DFT results

the In3 Mg1 (111) surface [#221] (10.7 Å slab) was studied in PBEsol+D3(BJ) (remark: doubtful), where its average DOS within approximately ±0.2 eV of the Fermi level equals 0.344 states/eV per atom.
Within LAK, the neutral point defect H<sub>i</sub> in Mg1 O1 [#136] (Mg-rich limit, 32-atom supercell) (remark: doubtful: it includes the strain energy of another functional's geometry) is found to have an energy of formation of 3.2 eV.
Within PBEsol, the (11-20) surface of In5PAs4 [R3m] (8.6 Å film) is found to have a surface energy γ of 0.6 J/m2.
Within PBE, a neutral Si vacancy (site 9 of 9) in GeSi9 [Cm] (30-atom cell) is found to have a total spin moment per cell of 0.001 Bohr magnetons and a maximum atom-resolved spin moment of 0.000 Bohr magnetons.
the Bi2 In2 Ni3 (001) surface [#12] (5.1 Å slab) was studied in PBE, where its average DOS within approximately ±0.2 eV of the Fermi level equals 0.785 states/eV per atom.
Within PBE, the point defect Zn<sub>Al</sub> in ordered In<sub>0.5</sub>Ga<sub>0.25</sub>Al<sub>0.25</sub>P [#160] (1/4 substitution) is found to have an a of 4.038 Å, a length of lattice vector c of 39.93 Å, an average distance from the dopant site to its 4 nearest neighbors of 2.418 Å and an atomic volume change ΔΩ/Ω<sub>0</sub> of -0.268 %.
Within SevenNet-0 (machine-learned potential), the neutral point defect S<sub>Sb</sub> (3-fold site) in S3 Sb2 [#12] (Sb-rich limit, 30-atom supercell) (remark: doubtful: it includes the strain energy of another functional's geometry) is found to have an energy of formation of 1.7 eV.
Within PBEsol, the neutral point defect v<sub>B</sub> in calcite-type GaBO<sub>3</sub> [#167] (40-atom simulation cell) is found to have a calculated largest gap near E<sub>F</sub> of 3.082 eV and a calculated energy separation between the highest filled and lowest empty states of 0.215 eV.
Within SevenNet-l3i5 (machine-learned potential), the Au2 Mn1 (001) surface [#139] (12.9 Å slab) is found to have a surface energy γ of 1.1 J/m2.
Within PBEsol, the point defect B<sub>C</sub> in C1 Co1 O3 [#167] (12.5% B-doped) (remark: not the ground state) is found to have a total spin moment per cell of 25 Bohr magnetons and a maximum atom-resolved spin moment of 2.538 Bohr magnetons.
Within PBEsol, the (100) surface of Cu2Sb-type MnAlGe [P4/nmm] (9.6 Å film) is found to have a surface energy γ of 1.6 J/m2.
Within PBEsol, the Ga2 N1 P1 (100) surface [#31] (5.2 Å slab) is found to have a mean nearest-neighbor separation of 1.997 Å, a vertical distance between the film's topmost and bottommost nuclei of 4.283 Å and a shortest nearest-neighbor distance of 1.853 Å.